[PBE0-D3(BJ)//ωB97X-D3(BJ)] gas-phase dissociative electron attachment e⁻ + Si(SiMe3)Cl2 → SiCl2⁻ + SiMe3 (remark: not checked against measurements): thermochemical threshold energy at 0 K = 0.64 eV
[DFT (r2SCAN)] an O vacancy in amorphous In-Zn oxide (In:Zn = 2:1), mean over sites (remark: a learned potential made the glass; not checked against measurements; the RPA puts such levels lower in energy; leaves out sites that trap nothing, so probably too deep for the whole film; some of its traps are shallow in r2SCAN, and may ionise in a larger cell): transition level below conduction band (+2/0) = -0.70 eV, transition level below conduction band (+2/0, after any downhill hop at each charge) = -0.79 eV, transition level below conduction band (+2/0, with both charges kept at one site) = -0.53 eV
[DFT (r2SCAN)] melt-quenched amorphous InGaZnO₄ (quench rate 3 K/ps), O atom (bonded to 2 In and 1 Ga; 2.77 Å from the defect) at interstitial H (charge +1; as a hydroxyl; nearest metals Zn at 2.3 Å, Ga at 2.4 Å, Zn at 2.4 Å, In at 2.6 Å and Zn at 2.7 Å) (remark: such values missed their lab check; a learned potential made the glass): quadrupole coupling C_Q of ¹⁷O = 4.21 MHz, field-gradient asymmetry η = 0.34
[transition-state theory on rev-vdW-DF2//r2SCAN+rVV10] Si(100)-(2×1), with one H on each dimer atom, reaction Si-H* + PCl3 → Si-Cl* + PHCl2, 1.18 nm² cell, gas at 10 Pa (remark: this method missed its lab check on sticking probabilities): log10 of the net rate per site in s⁻¹, ignoring competing reactions (150 °C) = -9.3, log10 of the net rate per site in s⁻¹, ignoring competing reactions (250 °C) = -7.4, log10 of the net rate per site in s⁻¹, ignoring competing reactions (350 °C) = -6.1, log10 of the net rate per site in s⁻¹, ignoring competing reactions (450 °C) = -5.1